orthorhombic intermetallic VWRhAg (space group Pmmm, orthorhombic) was studied in r²SCAN, where its cell volume per atom equals 14.7 Å³ per atom.
tetragonal Sr2AlO3H (space group I4mm, tetragonal) (-1.5% biaxial strain parallel to (110)) was studied in SevenNet-0 (machine-learned potential), where its E(ε) − E(0) equals 3.707 meV atom⁻¹ and its half-trace of the in-plane stress tensor (compression negative) equals -3.034 GPa.
orthorhombic intermetallic TiMo2 (space group Cmcm, orthorhombic) was studied in r²SCAN, where its cell volume per atom equals 15.7 Å³ per atom.
Within r²SCAN, monoclinic In2B2AsP3 (space group Pm, monoclinic) is found to have a cell volume per atom of 18.4 Å³ per atom.
D022 VAl3 (space group I4/mmm) (-0.5% biaxial strain in the (110) plane) was studied in r²SCAN, where its calculated bandgap equals 0.00 eV.
Within HSE06, NaCuHgSnSe4 (space group I-4) (+2.4% biaxial strain in the (110) plane, other dimensions held) is found to have a calculated minimum direct band gap of 0.837 eV, an E(ε) − E(0) of 8.146 meV atom⁻¹ and a half-trace of the in-plane stress tensor (compression negative) of 2.118 GPa.
Within r2SCAN+rVV10, NbReSe2Te2 (space group P3m1) is found to have a cell volume per atom of 23.9 Å³ per atom.
rhombohedral Zn2ZrTiO6 (zinc zirconium titanium oxide) (space group R3, rhombohedral) was studied in PBE0+SOC, where its elastic constant C33 equals 283.9 GPa, its elastic constant C44 equals 78.02 GPa, its Poisson's ratio ν_H in the Hill approximation equals 0.319, its longitudinal sound speed in the polycrystalline material equals 7.456 km s⁻¹, its aggregate shear-wave velocity V_S equals 3.841 km s⁻¹ and its elastic Debye temperature θ_D equals 577.5 K.
tetragonal Cs2PoBr5Cl (space group I4mm, tetragonal) was studied in r²SCAN, where its orientationally averaged electronic relative permittivity ε_r,∞ equals 3.455, its mean long-wavelength refractive index equals 1.859 and its Δn (n_e − n_o) equals -0.046.
triclinic K3RbSnGeAs4 (space group P1, triclinic) was studied in LDA (remark: doubtful: it includes the strain energy of another functional's geometry), where its formation energy from the elements equals -0.39 eV atom⁻¹.
Within LDA, cubic intermetallic ZrNi4Ag (space group F-43m, cubic) ((001) plane strained biaxially by +2.4%, remaining dimensions unchanged) is found to have a calculated bandgap of 0.00 eV.
Within HSE12, cubic intermetallic AuLi (space group P2_13, cubic) (in the AuZn lattice) is found to have a calculated bandgap of 0.00 eV.